crystal & symmetry & case & functional & remark & result & experiment \\
\hline
hexagonal InCuAl$_{2}$O$_{4}$ & P-6m2, no. 187 & -1.5% axial strain in the [11-20] direction & PET-MAD-S 1.6 (machine-learned potential) & - & wavenumber of the lowest-lying optical phonon at the Brillouin zone centre (negative if imaginary) 63.94 1/cm & - \\
hexagonal CaPt$_{3}$Si$_{2}$ & P6/mmm, no. 191 & - & PBEsol & - & wavenumber of the lowest-lying optical phonon at the Brillouin zone centre (negative if imaginary) -38.79 1/cm & - \\
hexagonal diamond Si & P63/mmc & - & PBEsol & - & wavenumber of the lowest-lying optical phonon at the Brillouin zone centre (negative if imaginary) 94.05 1/cm & - \\
trigonal LaAuCdAs$_{2}$ & P3m1, no. 156 & - & HSE06 & - & wavenumber of the lowest-lying optical phonon at the Brillouin zone centre (negative if imaginary) 46.66 1/cm & - \\
tetragonal CS$_{2}$ & P4$_{2}$/mnm, no. 136 & under 4 GPa pressure & r²SCAN+D3(BJ) & - & wavenumber of the lowest-lying optical phonon at the Brillouin zone centre (negative if imaginary) 91.93 1/cm & - \\
KLiTlSb & R3m & - & r2SCAN & - & wavenumber of the lowest-lying optical phonon at the Brillouin zone centre (negative if imaginary) 73.39 1/cm & - \\
tetragonal FeMnPt$_{4}$Ni$_{4}$ & P4mm, no. 99 & - & PET-OMat-S (machine-learned potential) & not the ground state & wavenumber of the lowest-lying optical phonon at the Brillouin zone centre (negative if imaginary) 44.64 1/cm & - \\
tetragonal AuBGeS$_{4}$ & I-4, no. 82 & - & PET-MAD-S 1.6 (machine-learned potential) & - & wavenumber of the lowest-lying optical phonon at the Brillouin zone centre (negative if imaginary) 32.77 1/cm & - \\
IrRhPb4 & P4/mmm & - & PET-OMat-S (machine-learned potential) & - & wavenumber of the lowest-lying optical phonon at the Brillouin zone centre (negative if imaginary) 28.61 1/cm & - \\
orthorhombic C$_{3}$H$_{5}$Cl$_{5}$NNb & Pna2$_{1}$, no. 33 & - & rVV10 & - & wavenumber of the lowest-lying optical phonon at the Brillouin zone centre (negative if imaginary) 23.94 1/cm & - \\
hexagonal Mo$_{3}$AlC$_{2}$ & P6$_{3}$/mmc, no. 194 & - & PET-OMat-S (machine-learned potential) & - & wavenumber of the lowest-lying optical phonon at the Brillouin zone centre (negative if imaginary) 54.73 1/cm & - \\
monoclinic ordered Sc$_{0.5}$Ga$_{0.25}$Al$_{0.25}$N & Cm, no. 8 & - & PBEsol & - & wavenumber of the lowest-lying optical phonon at the Brillouin zone centre (negative if imaginary) 131.6 1/cm; average ε$_{∞}$ 8.743; n$_{avg}$ (long-wavelength limit, mean over directions) 2.957 & - \\
rhombohedral Fe$_{3}$NiSi$_{4}$ & R3, no. 146 & - & SevenNet-l3i5 (machine-learned potential) & - & wavenumber of the lowest-lying optical phonon at the Brillouin zone centre (negative if imaginary) 133.7 1/cm & - \\
BeHgSe₄Zn₂ & R3m & - & PBEsol & - & wavenumber of the lowest-lying optical phonon at the Brillouin zone centre (negative if imaginary) 23.87 1/cm & - \\
tetragonal AuAlSe$_{2}$ & I-42d, no. 122 & - & r2SCAN & - & wavenumber of the lowest-lying optical phonon at the Brillouin zone centre (negative if imaginary) -29.20 1/cm & - \\
tetragonal HfTi$_{2}$Cu & P4/mmm, no. 123 & - & PBEsol & - & wavenumber of the lowest-lying optical phonon at the Brillouin zone centre (negative if imaginary) 110.1 1/cm & - \\
tetragonal Co$_{2}$NiSn & P4/mmm, no. 123 & lattice fixed to that of Pd$_{2}$NiSn & r2SCAN & doubtful & wavenumber of the lowest-lying optical phonon at the Brillouin zone centre (negative if imaginary) 82.63 1/cm & - \\
orthorhombic KCaNb$_{2}$O$_{6}$ & Cmmm, no. 65 & - & SevenNet-0 (machine-learned potential) & - & wavenumber of the lowest-lying optical phonon at the Brillouin zone centre (negative if imaginary) -84.42 1/cm & - \\
triclinic C$_{10}$Br$_{22}$ & P-1, no. 2 & - & HSE06+D3(BJ) & doubtful: the cells may differ in a second way, such as a distortion that only some of them made, so their differences needn't come from the stated change & wavenumber of the lowest-lying optical phonon at the Brillouin zone centre (negative if imaginary) 12.25 1/cm & - \\
orthorhombic LiSbS$_{2}$ & Pnma, no. 62 & - & MACE-MPA-0+D3(BJ) (machine-learned potential) & - & wavenumber of the lowest-lying optical phonon at the Brillouin zone centre (negative if imaginary) 14.01 1/cm & - \\
orthorhombic NaAs$_{3}$O$_{4}$Br$_{2}$ & Amm2, no. 38 & - & PBEsol & - & wavenumber of the lowest-lying optical phonon at the Brillouin zone centre (negative if imaginary) -126.7 1/cm; average ε$_{∞}$ 6.766; n$_{avg}$ (long-wavelength limit, mean over directions) 2.601 & - \\
MnCoPt6Ni & Fmm2 & - & PET-OMat-S (machine-learned potential) & - & wavenumber of the lowest-lying optical phonon at the Brillouin zone centre (negative if imaginary) 93.13 1/cm & - \\
SrAuGe3 & I4mm & - & HSE06 & - & wavenumber of the lowest-lying optical phonon at the Brillouin zone centre (negative if imaginary) 73.02 1/cm & - \\
tetragonal TiRu$_{2}$Ni$_{3}$Al$_{4}$ & P4mm, no. 99 & - & SevenNet-0 (machine-learned potential) & - & wavenumber of the lowest-lying optical phonon at the Brillouin zone centre (negative if imaginary) 63.82 1/cm & - \\
monoclinic C$_{5}$H$_{8}$F$_{4}$N$_{2}$O & C2/c, no. 15 & under 0.5 GPa pressure & PET-OMat-S+D3(BJ) (machine-learned potential) & - & wavenumber of the lowest-lying optical phonon at the Brillouin zone centre (negative if imaginary) 42.65 1/cm & - \\
tetragonal YSc$_{2}$SnC & P4/mmm, no. 123 & - & PBEsol & - & wavenumber of the lowest-lying optical phonon at the Brillouin zone centre (negative if imaginary) 100.7 1/cm & - \\
orthorhombic Nb$_{6}$Mo$_{5}$Pt & Immm, no. 71 & - & PET-OMat-S (machine-learned potential) & - & wavenumber of the lowest-lying optical phonon at the Brillouin zone centre (negative if imaginary) 105.9 1/cm & - \\
tetragonal In$_{7}$P$_{5}$As$_{2}$ & I-4m2, no. 119 & - & PET-OMAD-S (machine-learned potential) & - & wavenumber of the lowest-lying optical phonon at the Brillouin zone centre (negative if imaginary) 38.86 1/cm & - \\
tetragonal CaRu$_{2}$BSi$_{2}$ & P4/mmm, no. 123 & - & PBEsol & - & wavenumber of the lowest-lying optical phonon at the Brillouin zone centre (negative if imaginary) -44.40 1/cm & - \\
trigonal KNaZnCdBiSb & P3m1, no. 156 & - & PET-OMAD-S (machine-learned potential) & - & wavenumber of the lowest-lying optical phonon at the Brillouin zone centre (negative if imaginary) 28.61 1/cm & - \\
orthorhombic WCoNiCu & Pmmm, no. 47 & - & SevenNet-0 (machine-learned potential) & doubtful: it relaxed to a cell whose proportions differ from the given one's by over 8% & wavenumber of the lowest-lying optical phonon at the Brillouin zone centre (negative if imaginary) 101.1 1/cm & - \\
CaIrO3-type Ga$_{2}$O$_{3}$ & - & - & PBEsol & - & wavenumber of the lowest-lying optical phonon at the Brillouin zone centre (negative if imaginary) -52.13 1/cm; average ε$_{∞}$ 5.106; n$_{avg}$ (long-wavelength limit, mean over directions) 2.260 & Ga2O3 (C2/m): refractive index = 1.84 (single crystal, at 980 nm, lower of two values); Ga2O3 (β, C2/m): electronic permittivity = 3.57 \\